Computed values

When the SiHC(CH3)(NCH3)2 adsorbate on Co(0001) is calculated with optB88-vdW//rev-vdW-DF2 (remark: the same calculation in rev-vdW-DF2 missed its lab check; some starts fell apart, so it may be short-lived), the ΔE_f [CH4(g)/NH3(g)/SiH4(g)/H2(g) reference] is 3.84 eV.
We ran transition-state theory on rev-vdW-DF2//r2SCAN+rVV10 on the reaction SiH3CH3(g) → SiH2CH3* + H* (dissociative adsorption) at the two atoms of the upper terrace's last dimer (bare Si and bare Si) on clean Si(001)-(2×1) terraces separated by rebonded SB steps (lateral cell area of 4.73 nm²) (remark: r2SCAN+rVV10 missed its lab check on barriers; a structure isn't fully relaxed; the steps were kept buckled, though a level form with spins is lower in some methods) and found that its log10 of the rate coefficient in s⁻¹ for crossing the barrier out of the adsorbed state at 400 °C is 10.1, its log10 of the rate coefficient in s⁻¹ for crossing the barrier out of the adsorbed state at 600 °C is 10.6, its log10 of the rate coefficient in s⁻¹ for crossing the barrier out of the adsorbed state at 800 °C is 10.9 and its log10 of the rate coefficient in s⁻¹ for crossing the barrier out of the adsorbed state at 1000 °C is 11.1.
When the reaction AlH3(N(CH3)3)* → AlH3* + N(CH3)3* on Al/Sc-terminated Al3Sc(111) precovered with 16.4 Al per nm² (lateral cell area: 1.16 nm²) is calculated with harmonic transition-state theory on RPBE//rev-vdW-DF2 (remark: the surface itself rearranges; the layer rearranges into a lower form than its reference; only an estimate, as no saddle converged; may be too fast, as any rise to the separated fragments isn't counted), the log10 k_fwd (s⁻¹) at 200 °C is 8.4, the log10 k_fwd (s⁻¹) at 300 °C is 9.3, the log10 k_fwd (s⁻¹) at 400 °C is 9.9 and the log10 of the fraction of gas-phase collisions with the surface that lead to reaction at 300 °C is -4.2.
We ran r²SCAN on P_Ga at the As core of the 90° Shockley partial dislocation in GaAs (gallium arsenide) (space group #216) (Burgers vector 1/6⟨112⟩, line along ⟨110⟩, glide plane (111), core structure: glide set, with the double-period reconstruction, one defect per 16.0 Å of line) (remark: not checked against measurements; includes the potential of a charged line, which depends on the cell) and found that its charge transition level ε(0/-1) at the dislocation core, relative to the bulk VBM is 0.35 eV and its charge transition level ε(-1/-2) at the dislocation core, relative to the bulk VBM is 0.52 eV.
When SiI2_ads → SiI_ads + I_ads on silicon-terminated CoSi2(111) is calculated with harmonic transition-state theory on r2SCAN+rVV10//rev-vdW-DF2 (remark: the same calculation in rev-vdW-DF2 missed its lab check on barriers), the log10 k_fwd (s⁻¹) at 200 °C is 10.9, the log10 k_fwd (s⁻¹) at 300 °C is 11.2, the log10 k_fwd (s⁻¹) at 400 °C is 11.4, the log10(k_rev/s⁻¹) at 300 °C, per site at unit coverages is 5.3 and the log10 of the fraction of gas-phase collisions with the surface that lead to reaction at 300 °C is 0.0.
When BH2OC(CH3)(CHC(CH3)(O)) adsorbed on Ru(10-15) is calculated with detailed balance with unit sticking on rev-vdW-DF2 (remark: this method missed its lab check on binding energies), the log10 of the desorption rate constant in s⁻¹ at 200 °C is -14.9, the log10 of the desorption rate constant in s⁻¹ at 300 °C is -8.9 and the log10 of the desorption rate constant in s⁻¹ at 400 °C is -4.8.
When an ordered monolayer of the phosphonic acid C11H25O3P (R-PO(OH)2 → RPO3H* + H*, R = undecyl, H* on a surface anion) on TiO2(101) (anatase, clean surface) (3.45 × 10¹⁴ molecules/cm², 2 per cell) is calculated with r2SCAN+rVV10 on rev-vdW-DF2 geometries (remark: not checked against measurements), the reaction energy per molecule relative to the uncoated surface and gas-phase molecules (negative = favorable) is -3.19 eV.
When B migration by the interstitial mechanism in InGaZnO4 (space group P2/m) (with its cations ordered, path: the lowest for long-range travel along one line, charge +3) is calculated with HSE06 (remark: a rival form or path lies close; not checked against measurements), the lowest principal component of the activation elastic dipole tensor, transition state minus the orientation average of the ground state (positive if the crystal expands) is -0.8 eV, the ΔP_2 (ΔP_1 ≤ ΔP_2 ≤ ΔP_3), principal values of the saddle-point elastic dipole minus the orientation-averaged ground-state dipole, positive = expansive is 3.8 eV and the largest eigenvalue of ΔP_ij = P_ij(saddle) − ⟨P_ij(ground state)⟩ averaged over orientations (positive for lattice expansion) is 6.0 eV.
When gaseous Ru(CO)3(NCMe)⁻ (doublet, anion of: (acetonitrile)tricarbonylruthenium) is calculated with ωB97X-D3(BJ), the Hirshfeld charge on Ru is 0.04 e, the algebraically smallest Hirshfeld charge of an individual carbon monoxide ligand is -0.35 e, the Hirshfeld charge of the most positive CO ligand is -0.33 e, the Hirshfeld charge on the acetonitrile ligand is -0.01 e, the integrated spin density on the Ru atom (Hirshfeld partitioning) is 0.41 and the lowest net spin N_α − N_β on one CO ligand (Hirshfeld partitioning) is 0.10.
When CN on CH3C-precovered Rh(111) (5.0 CH3C/nm²) (lateral cell area: 1.01 nm²) is calculated with rev-vdW-DF2, the minimum adsorbate–surface C–Rh distance is 2.09 Å and the C-N bond length of the adsorbed species is 1.20 Å.
When the point defect Cu_Si in sinoite (disilicon dinitride oxide) (charge -1, spin 1, about C1 symmetry, nucleus: Cu with 1 O at 1.82 Å and 3 N at 1.87 to 1.91 Å, part of the defect and with the most spin) is calculated with r2SCAN on HSE06 geometries, the spin density integrated over the atom's Voronoi cell is 0.929 electrons.
We ran CCSD(T)//ωB97X-D3(BJ) on the reaction CH2(SiH3)2(g) + e⁻ → SiH3CHSiH3(g) + H⁻(g) (parent molecule: 1,3-disilapropane) (remark: not checked against measurements) and found that its minimum energy thermochemically required for the reaction at 0 K is 3.48 eV.